{"formula": "SiO₂(101) (α-cristobalite, 4.9 surface Cl/nm²)", "case": "reaction SiMe3(NMe2) → SiMe3* + NMe2* (opening one of the surface's Si-O bonds; SiMe3(NMe2) = (dimethylamino)trimethylsilane), 1.63 nm² supercell, gas pressure 10 Pa", "xc": "transition-state theory on rev-vdW-DF2//r2SCAN+rVV10", "remark": "this method missed its lab check on sticking probabilities; with estimated vibrations", "log10 of the first-order rate constant for reaction of the adsorbed species, in s⁻¹, at 250 °C": -18.7}